r2SCAN gives BaCu2SnS4 [P3121] (remark: without LO-TO splitting) a highest optical phonon frequency at Γ of 358 1/cm.
r2SCAN gives B₄Nb₃ [#71] (remark: without LO-TO splitting) a highest optical phonon frequency at Γ of 749 1/cm.
r2SCAN predicts that BaO₄Y₂ [#62] (remark: without LO-TO splitting) has a highest optical phonon frequency at Γ of 574 1/cm.
r2SCAN predicts that tetragonal HfO₃Sr (remark: has imaginary modes; without LO-TO splitting) has a highest optical phonon frequency at Γ of 830 1/cm.
r2SCAN predicts that CsH₂NO₃S [#14] (remark: without LO-TO splitting) has a highest optical phonon frequency at Γ of 3431 1/cm.
r2SCAN predicts that AlO₆RuSr₂ [#225] (remark: without LO-TO splitting) has a highest optical phonon frequency at Γ of 820 1/cm.
r2SCAN gives AlCa₃P₃ [#64] (remark: without LO-TO splitting) a highest optical phonon frequency at Γ of 437 1/cm.
r2SCAN gives AgS₃SbSr [#11] (remark: has imaginary modes; without LO-TO splitting) a highest optical phonon frequency at Γ of 277 1/cm.
r²SCAN+rVV10 predicts that CaMg₅Sb₄ [#164] (remark: without LO-TO splitting) has a highest optical phonon frequency at Γ of 256 1/cm.
r²SCAN+rVV10 gives Ba₂GaMnSe₅ [#36] (remark: has imaginary modes; without LO-TO splitting) a highest optical phonon frequency at Γ of 284 1/cm.
r2SCAN gives ClO₈Pr₃Si₂ [#15] (remark: without LO-TO splitting) a highest optical phonon frequency at Γ of 1026 1/cm.
r2SCAN predicts that MnRh₂Se₂Te₂ [#12] (remark: without LO-TO splitting) has a highest optical phonon frequency at Γ of 205 1/cm.
r2SCAN predicts that Ba₂GaO₅Sc [#74] (remark: without LO-TO splitting) has a highest optical phonon frequency at Γ of 811 1/cm.
r2SCAN predicts that AlCl₄Cu [#112] (remark: without LO-TO splitting) has a highest optical phonon frequency at Γ of 511 1/cm.
r²SCAN+U gives Ag₂F₇InNi [#74] (remark: has imaginary modes; without LO-TO splitting) a highest optical phonon frequency at Γ of 541 1/cm.
r2SCAN predicts that Cd₂O₇Ta₂ [#227] (remark: without LO-TO splitting) has a highest optical phonon frequency at Γ of 921 1/cm.